Crystal & Space group & Case & Theory & Remark & Excess energy over the bulk crystal (0 K) [eV/atom] & Excess energy per nominal surface area (0 K) [J/m²] \\
\hline
tetragonal Al$_{3}$Ti & I4/mmm & freestanding 0.91-nm-thick (112)-oriented thin film, D0₂₂ structure, 4 atomic layers & PBEsol on rescaled r2SCAN geometries & not checked against measurements & 0.355 & 1.67 \\
cubic ScAl & Pm$\bar{3}$m & isolated [111] nanowire with a diameter of 0.58 nm, made, modeled as a periodic Al$_{4}$Sc$_{4}$ cell of 8 atoms & PBEsol on rescaled r2SCAN geometries & not checked against measurements; partly reconstructed from the ideal cut & 1.292 & 1.58 \\
tetragonal Pt$_{2}$Si & I4/mmm & isolated [001] nanowire with a diameter of 0.77 nm, made, modeled as a periodic Pt$_{12}$Si$_{6}$ cell of 18 atoms & RPBE on rescaled r2SCAN geometries & not checked against measurements; run without spin, though it may be magnetic & 0.758 & 1.48 \\
cubic OsSi & Pm$\bar{3}$m & isolated [110] nanowire with a diameter of 0.97 nm, made, modeled as a periodic Os$_{12}$Si$_{12}$ cell of 24 atoms & r2SCAN meta-GGA & not checked against measurements & 0.820 & 2.50 \\
tetragonal Al$_{3}$Hf & I4/mmm & freestanding 1.17-nm-thick (112)-oriented thin film, D0₂₂ structure, 5 atomic layers & RPBE on rescaled r2SCAN geometries & not checked against measurements & 0.260 & 1.40 \\
Pd2Si & P-62m & free-standing 1.24 nm diameter [0001] nanowire, 30 atoms per repeat, as Pd20Si10 & PBEsol on rescaled r2SCAN geometries & not checked against measurements & 0.553 & 1.97 \\